Simulation summary

PBE+D3(BJ) predicts that B2 LuAu (space group No. 221) ((001)-plane biaxial strain: +3%) has a theoretical bandgap energy of 0.00 eV. In experiments on unstrained LuAu (CsCl type, Pm-3m), the band gap is 0 eV (a metal, no gap).
DFT (LDA) predicts that KO3Br (space group No. 160) ((0001)-plane biaxial strain: +3.6%) has a theoretical bandgap energy of 3.15 eV.
DFT-PBEsol gives SnGe (space group F-43m) (+0.8% biaxial strain in the (001) plane) a theoretical bandgap energy of 0.00 eV.
DFT-PBEsol predicts that TaC2 (space group No. 191) (using the TaB2 cell parameters) has a theoretical bandgap energy of 0.00 eV.
DFT-HSE06 predicts that HfNiGe (space group F-43m) (on the lattice of HfNiSn) has a theoretical bandgap energy of 0.59 eV.
PBE0 gives 2H-copper gallium oxide a theoretical bandgap energy of 3.16 eV. Measurements on CuGaO2 (phase not stated) find an optical gap of 3.6 eV (direct absorption edge, at F and L points).
HSE06@PBE predicts that α-quartz silicon dioxide (space group No. 152) ((0001)-plane biaxial strain: +1.5%) has a theoretical bandgap energy of 7.59 eV. Measurements on unstrained SiO2 (quartz, P3121) find a band gap of 9.0 eV (approximate).
AM05 gives Li3Cu (space group No. 221) a theoretical bandgap energy of 0.00 eV.
DFT-PBEsol predicts that ordered Cd0.5Hg0.5Se0.5Te0.5 (space group No. 156) has a theoretical bandgap energy of 0.00 eV.
DFT-PBEsol predicts that AlGaNAs (space group Pmm2) has a theoretical bandgap energy of 0.00 eV.
HSE06@PBE gives zinc blende boron nitride ((001)-plane biaxial strain: -1.5%) a theoretical bandgap energy of 5.67 eV. When unstrained BN (cubic, F-43m) is measured, the band gap is 6.0 eV.
B3LYP gives zinc blende ZnS (at 12 GPa) a theoretical bandgap energy of 4.22 eV. Experimentally, ZnS (sphalerite, F-43m) at ambient pressure has a band gap of 3.6 eV (at Γ).
GW (G₀W₀@PBE) predicts that antifluorite lithium sulphide (space group No. 225) has a theoretical bandgap energy of 5.10 eV.
DFT (LDA) gives cubic indium(III) phosphide (space group No. 216) (-1.5% (001) biaxial strain, out-of-plane dimension fixed) a theoretical bandgap energy of 0.73 eV. In the lab, unstrained InP (cubic (-43m), F-43m) shows a band gap of 1.35 eV.
DFT-PBE gives rock salt strontium sulphide (+0.5% uniaxial strain parallel to [001]) a theoretical bandgap energy of 2.59 eV. As measured, unstrained SrS (face-centred cubic, Fm-3m) has a band gap of 4.3 eV.
DFT-r2SCAN gives HfMoN2 (space group No. 187) a theoretical bandgap energy of 0.00 eV.